Computed values

DFT-PBE run on NbW2CN2 (P3m1), C_N^{0} center (next to 3 Nb and 3 W), 24-site supercell, all Δμ = 0 relative to the elemental phases finished: formation enthalpy = 0.2 eV
DFT (LDA) run on TaNb2Al9 (Immm), H_i^{0} center, 36-site supercell, all Δμ = 0 relative to the elemental phases (remark: doubtful: it includes the strain energy of another functional's geometry) finished: formation enthalpy = 0.3 eV
r²SCAN+rVV10 run on Sn3SiGe4 (P3m1), Vac_Sn^{0} center (site 1 of 3), 32-site supercell, all Δμ = 0 relative to the elemental phases (remark: doubtful: it includes the strain energy of another functional's geometry) finished: formation enthalpy = 3.2 eV
DFT-PBEsol run on Ga2AlSb3 (P3m1), Vac_Sb^{0} center (site 2 of 6), 36-site supercell, all Δμ = 0 relative to the elemental phases finished: formation enthalpy = 2.7 eV
PBE+D3(BJ) run on InGaSeTe (R3m), Vac_In^{0} center, 28-atom supercell, +1% in-plane biaxial strain, (0001)-oriented in the ordered crystal's frame, pure-element reservoirs finished: formation enthalpy = 2.0 eV
DFT-r2SCAN run on Sn2GeSi (R3m), Si_Sn^{0} center (next to 1 Si and 3 Sn), 28-site supercell, all Δμ = 0 relative to the elemental phases (remark: doubtful: it includes the strain energy of another functional's geometry) finished: formation enthalpy = 0.0 eV
DFT-PBE run on ScAu3 (P63/mmc), neutral Sc vacancy, 24-atom cell, Sc-rich finished: formation enthalpy = 2.9 eV
MACE-MPA-0+D3(BJ) (machine-learned potential) run on SrTiO3 (Amm2), Vac_Ti^{0} center, 30-site supercell, all Δμ = 0 relative to the elemental phases finished: formation enthalpy = 14.8 eV
BLYP run on In6PAs5 (Cm), Vac_In^{0} center (site 5 of 6), 36-site supercell, all Δμ = 0 relative to the elemental phases (remark: doubtful: it includes the strain energy of another functional's geometry) finished: formation enthalpy = 2.4 eV
DFT-PBE run on 1T-PtSe2 (P-3m1), neutral Se interstitial, under +1.6% of biaxial strain in the (0001) plane, 27-atom cell, Pt-rich (remark: doubtful: it includes the strain energy of another functional's geometry) finished: formation enthalpy = 4.1 eV
PET-OMat-S (machine-learned potential) run on CoNi2Si6 (P-3m1), Vac_Ni^{0} center, 36-site supercell, all Δμ = 0 relative to the elemental phases finished: formation enthalpy = 2.5 eV
DFT-PBEsol run on D022 NbPd3 (I4/mmm), Vac_Pd^{0} center (site 1 of 2), 36-atom simulation cell, Nb-rich chemical potentials finished: formation enthalpy = 1.4 eV
PET-OMAD-S+D3(BJ) (machine-learned potential) run on HfZrS3Se (P3m1), Vac_S^{0} center (site 3 of 6), 36-site supercell, all Δμ = 0 relative to the elemental phases finished: formation enthalpy = 3.6 eV
DFT-PBEsol run on InGaTe2 (R-3m), Vac_Te^{0} center, 28-site supercell, all Δμ = 0 relative to the elemental phases finished: formation enthalpy = 1.6 eV
SevenNet-l3i5 (machine-learned potential) run on L12 Pd3Fe (Pm-3m), Vac_Fe^{0} center, 32-atom simulation cell, Fe-rich chemical potentials finished: formation enthalpy = 1.6 eV
PET-MAD-S 1.6 (machine-learned potential) run on HfGa2-type TiAl2, C_i^{0} center, 24-atom simulation cell, Al-rich chemical potentials finished: formation enthalpy = 0.1 eV
DFT-PBE run on fluorite-type CoSi2 (Fm-3m), neutral Si interstitial, 24-atom cell, Co-rich (remark: doubtful: it includes the strain energy of another functional's geometry) finished: formation enthalpy = 3.2 eV
DFT-PBEsol run on NaCl-type SnSe, Se_Sn^{0} center, 32-atom simulation cell, Se-rich chemical potentials (remark: doubtful) finished: formation enthalpy = 0.9 eV
SevenNet-0+D3(BJ) (machine-learned potential) run on wurtzite AlN (P63mc), O_i^{0} center, 36-atom simulation cell, N-rich chemical potentials finished: formation enthalpy = 1.4 eV
DFT (LDA) run on NbSi2 (P3212), neutral H interstitial, 27-atom cell, Nb-rich (remark: doubtful: it includes the strain energy of another functional's geometry) finished: formation enthalpy = 0.4 eV
DFT-PBEsol run on SnSi4C (P3m1), Vac_Si^{0} center (next to 3 C and 1 Si), 24-atom supercell, -1.6% in-plane biaxial strain, (0001)-oriented in the ordered crystal's frame, pure-element reservoirs (remark: doubtful) finished: formation enthalpy = -0.8 eV
DFT-PBE run on Sn2Si4C3Ge3 (P3m1), Sn_Si^{0} center (site 1 of 4), 36-site supercell, all Δμ = 0 relative to the elemental phases (remark: doubtful: it includes the strain energy of another functional's geometry) finished: formation enthalpy = 1.3 eV
RPBE run on Pt5CdAs (P4/mmm), Pt_i^{0} center, 28-site supercell, all Δμ = 0 relative to the elemental phases (remark: doubtful: it includes the strain energy of another functional's geometry) finished: formation enthalpy = 1.8 eV
PET-MAD-S 1.6 (machine-learned potential) run on cubic Laves phase CaPt2, B_i^{0} center, 24-atom simulation cell, Ca-rich chemical potentials finished: formation enthalpy = 1.5 eV
PET-OMAD-S (machine-learned potential) run on Cd4HgS5 (Cm), Vac_S^{0} center (site 3 of 5), 30-site supercell, all Δμ = 0 relative to the elemental phases finished: formation enthalpy = 2.1 eV
DFT (LDA) run on Hf2V2GeSi (P4mm), Va_Hf^{0} center (13-fold site), 24-site supercell, all Δμ = 0 relative to the elemental phases (remark: doubtful: it includes the strain energy of another functional's geometry) finished: formation enthalpy = 5.0 eV
DFT-r2SCAN run on Ni3Cu3Al2 (P-4m2), Vac_Cu^{0} center (next to 4 Al, 2 Cu and 6 Ni), 32-site supercell, all Δμ = 0 relative to the elemental phases (remark: doubtful: it includes the strain energy of another functional's geometry) finished: formation enthalpy = 1.3 eV
rSCAN run on tetragonal BiOBr (P4/nmm), Vac_Bi^{0} center, 24-site supercell, all Δμ = 0 relative to the elemental phases (remark: doubtful: it includes the strain energy of another functional's geometry) finished: formation enthalpy = 7.1 eV
DFT-PBE run on Hf4C3N (Pm-3m), neutral Hf vacancy (next to 6 C), 32-atom cell, from the pure elements finished: formation enthalpy = 8.1 eV
PET-OMAD-S (machine-learned potential) run on Pt2Al3 (P-3m1), Vac_Pt^{0} center, 30-atom simulation cell, Al-rich chemical potentials finished: formation enthalpy = 0.8 eV
DFT-PBEsol run on SrTaNO2 (C2/m), Vac_Ta^{0} center (site 2 of 3), 40-site supercell, all Δμ = 0 relative to the elemental phases finished: formation enthalpy = 14.5 eV
SevenNet-l3i5 (machine-learned potential) run on Ga5PAs4 (Cm), Vac_As^{0} center (site 4 of 4), 30-site supercell, all Δμ = 0 relative to the elemental phases finished: formation enthalpy = 2.6 eV